| Crystal | System | Functional | Remark | Result |
|---|---|---|---|---|
| amorphous La2Si2O7 | one N2 molecule | transition-state theory on r²SCAN+rVV10 | not checked against measurements; a learned potential made the glass; uncertain by an order of magnitude or more; a real film may be far more permeable; in some cells a lower path may be missing, or what the saddle joins is unconfirmed, or the top is approximate, as no saddle converged, or the barrier is only a lower bound for its path, or one of the path's saddles is unconfirmed, so the barrier may be too low | median log10 gas permeability over 5 cells (mol·m⁻¹·s⁻¹·Pa⁻¹, dilute limit, 25 °C) -56.2; median log10 gas permeability over 5 cells (mol·m⁻¹·s⁻¹·Pa⁻¹, dilute limit, 200 °C) -41.2; median log10 gas permeability over 5 cells (mol·m⁻¹·s⁻¹·Pa⁻¹, dilute limit, 400 °C) -33.6; median log10 gas permeability over 5 cells (mol·m⁻¹·s⁻¹·Pa⁻¹, dilute limit, 900 °C) -25.7 |
| GeSe2 (amorphous) | one CO2 molecule, at one cell's bottleneck, centred 2.13 Å from the nearest atom of the undisturbed glass, closest contact O to Se 2.97 Å | transition-state theory on r²SCAN+rVV10 | not checked against measurements; a learned potential made the glass; may hold only below about 10^5 Pa; uncertain by an order of magnitude or more; a real film may be far more permeable | log10 permeability coefficient (mol m⁻¹ s⁻¹ Pa⁻¹) for that cell at 25 °C, dilute gas -20.7 |
| Al2O3 (amorphous) | one triplet O2 molecule, at one cell's bottleneck, in a ring of 5 Al and 5 O atoms, centred 1.92 Å from the nearest atom of the undisturbed glass, closest contact O to Al 2.14 Å | transition-state theory on r²SCAN+rVV10 | not checked against measurements; a learned potential made the glass; the search can miss sites where the gas takes an electron or reacts; for the intact gas, which may also react with the glass; the gas is partly an ion, which semilocal DFT favours; some of the gas's spin passes to the glass; a lower path may be missing; uncertain by an order of magnitude or more; a real film may be far more permeable | log10 permeability coefficient (mol m⁻¹ s⁻¹ Pa⁻¹) for that cell at 25 °C, dilute gas -80.6; log10 permeability coefficient (mol m⁻¹ s⁻¹ Pa⁻¹) for that cell at 200 °C, dilute gas -56.8; log10 permeability coefficient (mol m⁻¹ s⁻¹ Pa⁻¹) for that cell at 400 °C, dilute gas -44.6 |
| As2Se3 (amorphous) | one HF molecule | transition-state theory on r²SCAN on r²SCAN+rVV10 geometries | not checked against measurements; a learned potential made the glass; uncertain by an order of magnitude or more; a real film may be far more permeable; in some cells a lower path may be missing, or the gas only turns or shifts at the saddle | median log10 gas permeability over 5 cells (mol·m⁻¹·s⁻¹·Pa⁻¹, dilute limit, 200 °C) -18.8; median log10 gas permeability over 5 cells (mol·m⁻¹·s⁻¹·Pa⁻¹, dilute limit, 400 °C) -17.5 |
| HfO2 (amorphous) | one triplet O2 molecule | transition-state theory on r²SCAN on r²SCAN+rVV10 geometries | not checked against measurements; a learned potential made the glass; the search can miss sites where the gas takes an electron or reacts; for the intact gas, which may also react with the glass; may be too low, as a cell with no path isn't counted; uncertain by an order of magnitude or more; a real film may be far more permeable; in some cells the gas only turns or shifts at the saddle, or the gas is partly an ion, which semilocal DFT favours, or some of the gas's spin passes to the glass, or a lower path may be missing, or the top is approximate, as no saddle converged | median log10 gas permeability over 4 cells (mol·m⁻¹·s⁻¹·Pa⁻¹, dilute limit, 25 °C) -81.9; median log10 gas permeability over 4 cells (mol·m⁻¹·s⁻¹·Pa⁻¹, dilute limit, 200 °C) -57.5; median log10 gas permeability over 4 cells (mol·m⁻¹·s⁻¹·Pa⁻¹, dilute limit, 400 °C) -45.1 |